Within r2SCAN+rVV10, LaInO3 with the perovskite structure (stress-free, space group Pnma, pseudocubic axes a ≤ b ≤ c) (remark: not checked against measurements) is found to have an avg. ∠M–X–M (X = anion linking MX₆ octahedra) of 144.0 degrees and a largest departure of a unit-cell angle from 90° of 2.1 degrees.

Ta6Ga5 intermetallic [P6_3/mmc, #194] (r2SCAN structure) was studied in PBEsol, where its (ρ₀λ)_a, constant mean free path equals 24.5 ×10⁻¹⁶ Ω m², its resistivity–mean free path product for transport along c, constant-λ approximation equals 16.7 ×10⁻¹⁶ Ω m² and its resistivity × mean free path (constant MFP, based on direction-averaged conductivity) equals 21.2 ×10⁻¹⁶ Ω m².